Si(111) with one H on each top Si atom, etch step (*Si)GeBr3 → *SiBr + GeBr2(g) (GeBr2 leaving), 1.15 nm² slab cell
functional: transition-state theory on rev-vdW-DF2//r2SCAN+rVV10
remark: r2SCAN+rVV10 missed its lab check on barriers
log10 k for crossing the barrier at 25 °C (k in s⁻¹): -2.0
log10 k for crossing the barrier at 250 °C (k in s⁻¹): 4.4
log10 k for crossing the barrier at 600 °C (k in s⁻¹): 7.8